Simulation summary

Sr2Rh3As4 in P4mm by r2SCAN -> ε″ (interband, 3 eV) 7.9, ε″ (interband, 5 eV) 6.5
Zr₃Sn₂ in P4/mbm, tetragonal by r2SCAN -> ε″ (interband, 0.5 eV) 42, ε″ (interband, 0.75 eV) 34, ε″ (interband, 1 eV) 26, ε″ (interband, 1.25 eV) 25, ε″ (interband, 1.5 eV) 18, ε″ (interband, 2 eV) 18
Ba₃LaZn₄ in P4/mmm, tetragonal by r2SCAN -> ε″ (interband, 3 eV) 5.1, ε″ (interband, 5 eV) 3.4
Sc2Ru3Sn in P-3m1 by r2SCAN -> ε″ (interband, 0.5 eV) 58, ε″ (interband, 0.75 eV) 30, ε″ (interband, 1 eV) 20, ε″ (interband, 1.25 eV) 13, ε″ (interband, 1.5 eV) 9.1, ε″ (interband, 2 eV) 15
La₃ScP₅ in P6₃/mcm, hexagonal by r2SCAN -> ε″ (interband, 0.5 eV) 30, ε″ (interband, 0.75 eV) 11, ε″ (interband, 1 eV) 5.6, ε″ (interband, 1.25 eV) 6.0, ε″ (interband, 1.5 eV) 5.8, ε″ (interband, 2 eV) 9.4
Ni₆GaGe in Fm3̄m, cubic by r2SCAN -> ε″ (interband, 3 eV) 8.7, ε″ (interband, 5 eV) 7.8
Zr₆MoRu₅ in Cmmm, orthorhombic by r2SCAN -> ε″ (interband, 0.5 eV) 36, ε″ (interband, 0.75 eV) 22, ε″ (interband, 1 eV) 18, ε″ (interband, 1.25 eV) 20, ε″ (interband, 1.5 eV) 24, ε″ (interband, 2 eV) 26
BaIrGa3 in Imma by r2SCAN -> ε″ (interband, 3 eV) 14, ε″ (interband, 5 eV) 6.9
Ag5As in Amm2 by r2SCAN -> ε″ (interband, 3 eV) 7.2, ε″ (interband, 5 eV) 4.7
In₅Ga₂Sn₄ in C2/m, monoclinic by r2SCAN -> ε″ (interband, 3 eV) 7.2, ε″ (interband, 5 eV) 1.7
Y₃RhPt₂In₂Ge in Amm2, orthorhombic by r2SCAN -> ε″ (interband, 3 eV) 15, ε″ (interband, 5 eV) 8.4
Zr3O2 in R-3c by r2SCAN -> ε″ (interband, 0.5 eV) 28, ε″ (interband, 0.75 eV) 28, ε″ (interband, 1 eV) 37, ε″ (interband, 1.25 eV) 33, ε″ (interband, 1.5 eV) 28, ε″ (interband, 2 eV) 18
Sb2Se in P21/m by r2SCAN+rVV10 -> ε″ (interband, 3 eV) 18, ε″ (interband, 5 eV) 8.2
ZrPd₂Zn₃ in P6/mmm, hexagonal by r2SCAN -> ε″ (interband, 0.5 eV) 75, ε″ (interband, 0.75 eV) 39, ε″ (interband, 1 eV) 26, ε″ (interband, 1.25 eV) 24, ε″ (interband, 1.5 eV) 25, ε″ (interband, 2 eV) 16
Y₄PtAu₃ in Pmm2, orthorhombic by r2SCAN -> ε″ (interband, 3 eV) 6.3, ε″ (interband, 5 eV) 6.8
YAgP₂ in P4/nmm, tetragonal by r2SCAN -> ε″ (interband, 0.5 eV) 15, ε″ (interband, 0.75 eV) 19, ε″ (interband, 1 eV) 13, ε″ (interband, 1.25 eV) 11, ε″ (interband, 1.5 eV) 9.3, ε″ (interband, 2 eV) 9.7